Computed values

We ran r²SCAN on Sc$_{2}$RuIr [Fm-3m] and found that its near-Fermi-level density of states (DOS, window half-width ≈ 0.2 eV) is 0.427 states/eV per atom, its Fermi-surface average of v$_{F}$ is 7.952 10⁵ m/s, its shear modulus (VRH average) is 79.24 GPa, its Young's modulus (Voigt–Reuss–Hill average) is 205.4 GPa, its stiffness matrix element C11 is 293.3 GPa and its stiffness matrix element C12 is 105.4 GPa.

We ran optB86b-vdW on SrAg$_{3}$Ga$_{2}$ [P6/mmm] and found that its near-Fermi-level density of states (DOS, window half-width ≈ 0.2 eV) is 0.486 states/eV per atom.

When Zr$_{3}$TiP$_{2}$S$_{4}$ [Pm] is calculated with r2SCAN+D3(BJ), the near-Fermi-level density of states (DOS, window half-width ≈ 0.2 eV) is 0.430 states/eV per atom.

We ran HSE on Sb$_{2}$Al$_{3}$P$_{5}$ [I-4m2] (at 3 GPa) and found that its near-Fermi-level density of states (DOS, window half-width ≈ 0.2 eV) is 0.121 states/eV per atom.

When WRuN [P2/m] is calculated with rVV10, the near-Fermi-level density of states (DOS, window half-width ≈ 0.2 eV) is 0.519 states/eV per atom.

We ran r²SCAN on BaZn$_{2}$GeAl [I4mm] and found that its near-Fermi-level density of states (DOS, window half-width ≈ 0.2 eV) is 0.316 states/eV per atom.

When HfTiSe$_{4}$ [P2/m] (+1% biaxial strain in the (100) plane) is calculated with rVV10, the near-Fermi-level density of states (DOS, window half-width ≈ 0.2 eV) is 0.221 states/eV per atom, the energy difference ΔE with respect to the unstrained lattice is 1.722 meV atom⁻¹ and the mean in-plane stress σ$_{∥}$ (positive = tensile) is 1.169 GPa.

When LaY$_{2}$Cu [P4/mmm] is calculated with TM, the near-Fermi-level density of states (DOS, window half-width ≈ 0.2 eV) is 1.350 states/eV per atom and the Fermi-surface average of v$_{F}$ is 2.851 10⁵ m/s.

When Sn$_{2}$Si$_{3}$C$_{4}$Ge [P3m1] (+1% uniaxial strain along [11-20]) is calculated with GGA-PBEsol, the near-Fermi-level density of states (DOS, window half-width ≈ 0.2 eV) is 0.109 states/eV per atom, the energy difference ΔE with respect to the unstrained lattice is 0.995 meV atom⁻¹ and the σ$_{uniaxial}$ (tensile > 0) is 2.243 GPa.

We ran GGA-PBEsol on GdAuZn$_{2}$Ga [I-4m2] and found that its near-Fermi-level density of states (DOS, window half-width ≈ 0.2 eV) is 0.564 states/eV per atom, its spin polarization ratio near the Fermi energy is -7.63 % and its largest local magnetic moment (spin contribution) is 7.047 μB.

We ran GGA-PBEsol on V$_{4}$Ni [C2/m] (+3% biaxial strain in the (001) plane, other dimensions held) and found that its near-Fermi-level density of states (DOS, window half-width ≈ 0.2 eV) is 1.129 states/eV per atom, its energy difference ΔE with respect to the unstrained lattice is 29.23 meV atom⁻¹ and its mean in-plane stress σ$_{∥}$ (positive = tensile) is 11.96 GPa.

When ZrAg5 [P-62m] is calculated with r²SCAN, the near-Fermi-level density of states (DOS, window half-width ≈ 0.2 eV) is 0.628 states/eV per atom, the intraband plasma frequency ω$_{p}$ (isotropic average) is 4.701 eV, the Drude ħω_p (ab-plane component) is 5.034 eV, the c-axis Drude plasma frequency is 3.952 eV, the mean ρ$_{0}$ × λ over crystal directions is 11.76 10⁻¹⁶ Ω m² and the ρλ perpendicular to the c-axis is 10.67 10⁻¹⁶ Ω m².